Calculated properties

Within r2SCAN+rVV10, Ir on the Pt site (Ir_{Pt}) in RhPtSi (F-43m) (on 1 of 8 sublattice sites) is found to have an energy of substitution of 0.54 eV.

Within r2SCAN+rVV10, Cu substituting for Mg in CaMgS2O8 (P-3m1) (1 in 6) (remark: doubtful: it includes the strain energy of another functional's geometry) is found to have an energy of substitution of 6.27 eV.

Within DFT-PBEsol, Ga substituting for Al (next to 8 Ni) in Ni3CuAl4 (Pmmm) (1 in 16) is found to have an energy of substitution of 0.51 eV.

Pt on the Pd site (Pt_{Pd}) (next to 2 Cu, 2 In and 8 Pd) in Pd6CuIn (P4/mmm) (on 1 of 24 sublattice sites) was studied in DFT (r2SCAN), where its energy of substitution equals -0.02 eV.

Cd on the In site (Cd_{In}) in Pt4In (C2/c) (on 1 of 6 sublattice sites) was studied in BEEF-vdW, where its energy of substitution equals 0.60 eV.

Sb on the S site (Sb_{S}) (site 2 of 4) in ordered In0.875Ga0.125Se0.5S0.5 (P3m1) (on 1 of 12 sublattice sites) was studied in SG4 (remark: doubtful: it includes the strain energy of another functional's geometry), where its energy of substitution equals 2.18 eV.

Within DFT-PBEsol, O on the N site (O_{N}) in ordered Sr2NBr0.5I0.5 (R-3m) (on 1 of 8 sublattice sites) is found to have an energy of substitution of -2.89 eV.

Co substituting for Cu (site 6 of 6) in Cu11Sb3 (Pm) (1 in 22) was studied in SCAN+rVV10 (remark: doubtful: it includes the strain energy of another functional's geometry), where its energy of substitution equals 0.32 eV.

Within OFR2, Sc on the Hf site (Sc_{Hf}) in La2Hf3O9 (I23) (on 1 of 6 sublattice sites) (remark: doubtful: it includes the strain energy of another functional's geometry) is found to have an energy of substitution of 2.78 eV.

Within DFT-PBEsol, Ga substituting for In in BaCu3InS4 (Ama2) (1 in 4) is found to have an energy of substitution of -0.39 eV.

Within DFT (r2SCAN), Pb substituting for Al in HfTi3Al2 (P-3m1) (1 in 12) is found to have an energy of substitution of 0.75 eV.

Nb substituting for Pd in B2 PdCu (Pm-3m) (1 in 16) was studied in r2SCAN+D3(BJ), where its energy of substitution equals -0.08 eV.

Within DFT-PBEsol, Mo on the W site (Mo_{W}) in ZrW4O12 (I4/mmm) (on 1 of 8 sublattice sites) is found to have an energy of substitution of 0.21 eV.

Within DFT (LDA), Pb on the Bi site (Pb_{Bi}) in SrBi2Al2O7 (R32) (on 1 of 8 sublattice sites) (remark: doubtful: it includes the strain energy of another functional's geometry) is found to have an energy of substitution of 1.69 eV.

W on the Sc site (W_{Sc}) (next to 7 Cu, 6 Sc and 1 Zn) in Sc6Cu5Zn (Cmmm) (on 1 of 18 sublattice sites) was studied in DFT (r2SCAN), where its energy of substitution equals 2.40 eV.

Within PET-OMAD-S+D3(BJ) (machine-learned potential), Sc on the La site (Sc_{La}) in LaZnSbS (R-3m) (on 1 of 8 sublattice sites) is found to have an energy of substitution of 0.84 eV.

Mo on the Ti site (Mo_{Ti}) (site 1 of 2) in D024 TiPt3 (P6_3/mmc) (on 1 of 8 sublattice sites) was studied in DFT-PBEsol, where its energy of substitution equals 2.67 eV.

Within MACE-MPA-0 (machine-learned potential), I substituting for Te (3-fold site) in RuFeTe4 (P2/m) (1 in 16) is found to have an energy of substitution of 1.06 eV.

Zn on the Co site (Zn_{Co}) in D019 MoCo3 (P6_3/mmc) (on 1 of 18 sublattice sites) was studied in DFT (r2SCAN) (remark: doubtful), where its energy of substitution equals 0.44 eV.

Within PET-OMAD-S (machine-learned potential), Ti on the Hf site (Ti_{Hf}) in ScHf2Co4Si4 (C2/m) (on 1 of 6 sublattice sites) is found to have an energy of substitution of 0.18 eV.

Within hybrid DFT (HSE06), Al substituting for Co in Co2ZrSi2 (I4/mmm) (1 in 10) (remark: doubtful: it includes the strain energy of another functional's geometry) is found to have an energy of substitution of 1.06 eV.

Ag on the Cd site (Ag_{Cd}) in ordered Cd0.2Zn0.8Se0.2Te0.8 (Cm) (on 1 of 5 sublattice sites) was studied in N12 (remark: doubtful: it includes the strain energy of another functional's geometry), where its energy of substitution equals 1.28 eV.

Within DFT-PBEsol, N on the Ge site (N_{Ge}) in Ba4GeTeI2 (P2/m) (on 1 of 4 sublattice sites) is found to have an energy of substitution of 0.28 eV.

Within DFT (LDA), Ga substituting for Al in AlSi2O6 (C222) (1 in 4) (remark: doubtful: it includes the strain energy of another functional's geometry) is found to have an energy of substitution of 3.50 eV.

In on the Cu site (In_{Cu}) in 2H-YCuO2 (P6_3/mmc) (on 1 of 8 sublattice sites) was studied in SG4, where its energy of substitution equals 0.44 eV.

Bi on the Se site (Bi_{Se}) in ordered MgSe0.5Te0.5 (R3m) (on 1 of 16 sublattice sites) was studied in hybrid DFT (HSE06), where its energy of substitution equals 3.42 eV.

Bi on the Hg site (Bi_{Hg}) (site 1 of 2) in BeHg3S4 (I-42m) (on 1 of 24 sublattice sites) was studied in DFT-PBEsol (remark: doubtful), where its energy of substitution equals 0.84 eV.

Zr substituting for In in zinc-blende InAs (F-43m) (1 in 27) was studied in optB88-vdW (remark: doubtful: it includes the strain energy of another functional's geometry), where its energy of substitution equals -0.29 eV.

Within DFT-PBEsol, Pb on the As site (Pb_{As}) in U3As4 (I-43d) (on 1 of 16 sublattice sites) is found to have an energy of substitution of 2.52 eV.

P on the As site (P_{As}) in Pd4Cu3As (I4/mmm) (on 1 of 4 sublattice sites) was studied in N12 (remark: doubtful: it includes the strain energy of another functional's geometry), where its energy of substitution equals -0.14 eV.

Within PET-MAD-S 1.6 (machine-learned potential), Cd on the Cu site (Cd_{Cu}) in YScAgCu (P4mm) (on 1 of 8 sublattice sites) is found to have an energy of substitution of -0.05 eV.

A substitutional Mo impurity (Mo_{Rh}) in Rh (on 1 of 27 sublattice sites) was studied in hybrid DFT (HSE06) (remark: doubtful: it includes the strain energy of another functional's geometry), where its energy of substitution equals -1.58 eV.